DFT results

When the Si_{Zr}–Ti_{Zr} center in m-ZrO₂ (charge +1, spin 1/2, about C1 symmetry, nucleus: Ti with 6 O at 1.81 to 2.29 Å, part of the defect, 4.85 Å from the atom with the most spin) is calculated with DD-PBE0 on HSE06 geometries (remark: transition-metal guests' couplings missed their lab check; a lower, rearranged state exists), the isotropic ⁴⁷Ti hyperfine coupling a is 0.09 MHz and the axial ⁴⁷Ti hyperfine coupling b (A∥ = a + 2b) is -0.07 MHz.

We ran r2SCAN meta-GGA on an O atom (bonded to 1 In, 1 Ga and 2 Zn; 3.76 Å from the defect) at an O vacancy with two H 3.6 and 3.9 Å away (charge +2; as one H on metal and a hydroxyl; the missing O was bonded to 1 In and 3 Zn; the metals nearest to the vacant site are Zn at 1.7 Å, Zn at 2.2 Å, Zn at 2.2 Å, In at 2.5 Å and Zn at 3.0 Å) in amorphous 2:1:3 indium-gallium-zinc oxide (remark: not checked against measurements; a learned potential made the glass; without the cell's charged background, about 0.2 eV higher per unit of positive charge; with the core hole its sign may differ) and found that its initial-state O 1s binding-energy shift (relative to its element's mean in the defect-free film) is 0.77 eV and its initial-state O 1s binding-energy shift (relative to the same atom without the defect) is 0.45 eV.

When the transfer of one hydrogen atom from CH₃CH(CH₃)OH* to the surface, leaving CH₃CH(CH₂)OH*, on Ir(111) initially covered with 1.9 EtCp groups/nm² (1.61 nm² surface supercell) is calculated with optB88-vdW//rev-vdW-DF2 (remark: the same calculation in rev-vdW-DF2 missed its lab check on clean surfaces' barriers; any barrier to entering the layer is left out), the energy of the transition state relative to the gas-phase reactant is 0.12 eV.

We ran r2SCAN on HSE06 geometries on Si on As's site next to a vacancy of As in zinc-blende GaAs (F-43m) (charge -1, spin 1/2, about C1 symmetry, nucleus: Ga with 4 As at 2.45 to 2.46 Å, 4.13 Å from the atom with the most spin) (remark: this charge is never the stable one; the isotropic part lacks core polarization; in a test radical the isotropic part was over 25% off the all-electron value) and found that its isotropic ⁶⁹Ga hyperfine coupling a is 150 MHz and its axial ⁶⁹Ga hyperfine coupling b (A∥ = a + 2b) is 6.50 MHz.

We ran r2SCAN with HSE06 band edges on W_{Si} in tetragonal HfSiO₄ (I4₁/amd, #141) (under the most favourable growth conditions for the dopant, Δμ_W = -0.04 eV and Δμ_Si = -3.03 eV relative to the elemental phases) (remark: not checked against measurements) and found that its formation energy with Fermi level at valence band top (charge +2) is -4.45 eV, its formation energy with Fermi level at valence band top (charge +1) is -1.07 eV, its formation energy with Fermi level at valence band top (charge 0) is 3.28 eV, its formation energy with Fermi level at valence band top (charge -1) is 8.81 eV, its formation energy with Fermi level at valence band top (charge -2) is 15.10 eV and its formation energy with Fermi level at valence band top (charge -3) is 20.93 eV.

When the reaction Hf-O + HCl → Hf-Cl + H-O of one molecule with one Hf-O bond in vitreous Hf₂Si₂O₅N₂ (at one 2.02 Å bond picked for a low transition state, with the attacked Hf bonded to 3 O and 2 N, and the leaving O to 1 Si and 1 Hf at an angle of 104° to the bond, with the molecule beside it, before it reacts) is calculated with r2SCAN+rVV10 (remark: a learned potential made the glass), the distance from the attacked Hf to the leaving O is 2.03 Å, the distance from the attacked Hf to the molecule's Cl is 3.15 Å, the distance from the molecule's Cl to the transferred H is 1.30 Å and the distance from the leaving O to the transferred H is 2.66 Å.

We ran HSE06-D3(BJ)//r2SCAN+rVV10 on the etch step CF4(g) → CF3 (on 1 O) + F (on 1 Ge) (CF4 breaking its C-F bond) on pristine (110) facet of rutile-phase GeO₂ (1.07 nm² supercell) (remark: sensitive to the slab's thickness) and found that its calculated gap of the thin slab with its surface states (before the step) is 3.49 eV, its highest occupied level of the slab (before the step, relative to vacuum) is -9.17 eV, its lowest unoccupied level of the slab (before the step, relative to vacuum) is -5.68 eV, its calculated gap of the thin slab with its surface states (at the transition state) is 2.49 eV and its calculated gap of the thin slab with its surface states (with the products adsorbed) is 3.54 eV.

When the elementary step SiHCl₃* → SiHCl₂* + Cl* on the Si termination of Mo₃Si(110) at 14.8 nm⁻² F precoverage (1.35 nm² surface supercell) is calculated with harmonic transition-state theory on r2SCAN+rVV10//rev-vdW-DF2 (remark: the same calculation in rev-vdW-DF2 missed its lab check on clean surfaces' barriers; the layer has a lower arrangement that the search missed; the barrier may be too high, as the path starts above the reactants' lowest state; the surface itself rearranges; counts from the reactant's rearranged layer; the top may be too high, as its layer is in a higher form than the reactant's; may include a further rebuilding of the surface; a lower path may have been missed), the log10 of the reaction probability per collision from the gas (300 °C, if the layer doesn't block it) is -31.4.